With transition-state theory on PBEsol, we obtain for isolated Cu(ads) at step B (triangular microfacet) of Ru(0001) (remark: the same calculation in r2SCAN+rVV10 missed its lab check on barriers) a k_hop,down per path (T = 25 °C) of 210 s⁻¹, a k_hop,down per path (T = 100 °C) of 21000 s⁻¹, a k_hop,down per path (T = 250 °C) of 4e+06 s⁻¹ and a k_hop,down per path (T = 400 °C) of 7.3e+07 s⁻¹.
Calculations on a single Cu adatom at a B-type step on Cu(111) with Al in every other edge site with transition-state theory on RPBE with r2SCAN+rVV10's prefactor (remark: the same calculation in r2SCAN+rVV10 missed its lab check on barriers; the added element's arrangement is assumed) yield a k_hop,down per path (T = 25 °C) of 9.9e+06 s⁻¹, a k_hop,down per path (T = 100 °C) of 1.2e+08 s⁻¹, a k_hop,down per path (T = 250 °C) of 2e+09 s⁻¹ and a k_hop,down per path (T = 400 °C) of 9.5e+09 s⁻¹.
Calculations on a single Ru adatom at a close-packed step of Mo(110) with transition-state theory on RPBE with r2SCAN+rVV10's prefactor (remark: the same calculation in r2SCAN+rVV10 missed its lab check on barriers) yield a k_hop,down per path (T = 25 °C) of 4.7e-09 s⁻¹, a k_hop,down per path (T = 100 °C) of 6.8e-05 s⁻¹, a k_hop,down per path (T = 250 °C) of 3.8 s⁻¹ and a k_hop,down per path (T = 400 °C) of 1600 s⁻¹.
With transition-state theory on RPBE with r2SCAN+rVV10's prefactor, we obtain for a single Cu adatom at a close-packed step of Ir(100) (remark: the same calculation in r2SCAN+rVV10 missed its lab check on barriers) a k_hop,down per path (T = 25 °C) of 0.89 s⁻¹, a k_hop,down per path (T = 100 °C) of 310 s⁻¹, a k_hop,down per path (T = 250 °C) of 240000 s⁻¹ and a k_hop,down per path (T = 400 °C) of 9.7e+06 s⁻¹.